Task: estimate the r2SCAN+rVV10 result for a Hf atom (in C8H20HfN2; bonded to 2 N, and to 4 O of the surface) of the adsorbed product of the step O-H* + O-Hf(NEt2)3* → (O)2Hf(NEt2)2* + HNEt2 (earlier: Hf(NEt2)4 binds at O-H and loses NEt2 as HNEt2) on HfO2(-111) (monoclinic, hydroxylated, 2.3 terminal OH nm⁻² + 2.3 bridging OH nm⁻²) (coverage 0.76 × 10¹⁴ cm⁻²) (remark: the product may have lower forms).
Answer: smallest bond length d(Hf–N) 2.03 Å, Hf-N bond length (max) 2.26 Å, smallest r(Hf–O) to a substrate atom 1.93 Å, longest Hf–O bond length to the surface 2.62 Å and height h above the top non-H atom of the adsorbate-free slab 0.4 Å